Compound	Space group	Method	max. Γ phonon freq. (computed cell) [cm^-1]
L12 TiPd3	Pm-3m	EAM (force field)	253.2